Computed values

With ωB97X-D3(BJ), we obtain for the homogeneous gas reaction in which IrHF₅ and AlH₃ swap ligands to yield IrH₂F₄ and AlH₂F (remark: a species has a lower, rearranged form) a length of the new iridium–hydrogen bond in the first reaction product of 1.54 Å, a MBO of the newly formed Ir–H bond in product 1 of 0.81 and a partial atomic charge (Hirshfeld) on Ir in product 1 of 0.66 e.